First-principles data

Crystal & Symmetry & Case & Method & Remark & Total spin magnetic moment of the cell [Bohr magnetons] & Largest on-site spin moment [Bohr magnetons] \\
\hline
cubic zinc peroxide & - & point defect P_O, 1 in every 32 substituted & r2SCAN & - & 1 & 0.112 \\
W2Ba3O9 & #167 & point defect Na_Ba, 1 in every 6 substituted & r2SCAN+D3(BJ)-ATM & - & 1 & 0.694 \\
beta-magnesium molybdate & - & point defect Ga_Mg (site 2 of 2), 12.5% Ga doping & LDA & - & 1 & 0.506 \\
KPbIrH6 & P3m1 & neutral K vacancy, 72-atom cell & AM05 & doubtful: the moment doesn't fit the electron count, so bands are partly filled on this k-mesh & 0.590 & 0.095 \\
RuNi2CaO6 & #146 & point defect In_Ru, 1 in every 4 substituted & HSE06 & - & 19 & 1.834 \\
Hg3BeS4 & #121 & point defect Ag_Hg (site 1 of 2), 1 in every 24 substituted & HSE06 & - & 1 & 0.192 \\
silver carbonate (Ag2CO3) & #174 & point defect In_C (site 3 of 3), 1 in every 6 substituted & r2SCAN & - & 1 & 0.073 \\
MnAgLi2Cl6 & #1 & point defect Ag_Li (q = 0) (site 2 of 2), 30-atom host supercell & r2SCAN & - & 12 & 3.903 \\